| formula | system | theory | remark | result |
|---|---|---|---|---|
| 6-layer stack of BN in Ab Bc Ca Bc Ca Ab stacking | sites lettered from the bottom, anions in capitals | DFT (LDA) | not checked against measurements | change in average atomic-site electrostatic potential from layer 1 to layer 2 (numbered from the bottom up) 163.3 mV; change in average atomic-site electrostatic potential from layer 2 to layer 3 (numbered from the bottom up) 141.6 mV; change in average atomic-site electrostatic potential from layer 3 to layer 4 (numbered from the bottom up) -136.7 mV; change in average atomic-site electrostatic potential from layer 4 to layer 5 (numbered from the bottom up) 142.5 mV; change in average atomic-site electrostatic potential from layer 5 to layer 6 (numbered from the bottom up) 131.3 mV |
| 4-layer GaSe with AbbA CaaC AbbA BccB stacking | sites lettered from the bottom, anions in capitals | rev-vdW-DF2 with spin-orbit coupling | not checked against measurements | change in average atomic-site electrostatic potential from layer 1 to layer 2 (numbered from the bottom up) 38.2 mV; change in average atomic-site electrostatic potential from layer 2 to layer 3 (numbered from the bottom up) -25.2 mV; change in average atomic-site electrostatic potential from layer 3 to layer 4 (numbered from the bottom up) -37.0 mV |
| a 4-layer stack of GaS in AbbA BccB CbbC AccA stacking | sites lettered from the bottom, anions in capitals | DFT (LDA) | not checked against measurements | change in average atomic-site electrostatic potential from layer 1 to layer 2 (numbered from the bottom up) -17.4 mV; change in average atomic-site electrostatic potential from layer 2 to layer 3 (numbered from the bottom up) 0.0 mV; change in average atomic-site electrostatic potential from layer 3 to layer 4 (numbered from the bottom up) 17.4 mV |